Calculated properties

When the aqueous cleavage of the Ge-N bond of GeF3-NH2 (a cluster model of the oxidised surface of a nitride of Ge) by HCl (3 further explicit waters, etchant at 1 mol/L, its parts already together, associative path) is calculated with PBE0-D3(BJ)/SMD//B3LYP-D4 (remark: this method missed its lab check), the Gibbs free energy barrier at 25 °C (largest rise from the reactants or any preceding minimum) is 84.1 kJ mol⁻¹ and the log10 k (Eyring, per bond, k in s⁻¹, 25 °C, 1 M preassociated etchant) is -1.9. We ran DD-RSH-CAM on the Bi_Si defect in sinoite (Si2ON2) (remark: spin-orbit coupling matters here, and is left out; the host's gap may be too wide; this method missed its lab check) and found that its (1−/3−) level relative to the valence band maximum is 6.82 eV and its (1−/3−) level's depth below the conduction band minimum is 1.31 eV.